Calculated properties

We ran DFT-PBE on FeCo3 (Pmm2, No. 25) and found that its longest Fe–neighbour distance in the first coordination sphere is 2.531 angstrom.
We ran DFT-PBEsol on TiBiFe2O6 (R3, No. 146) (remark: not the ground state; doubtful: the result may have an error that comes from the set-up or the analysis) and found that its longest Fe–neighbour distance in the first coordination sphere is 2.185 angstrom.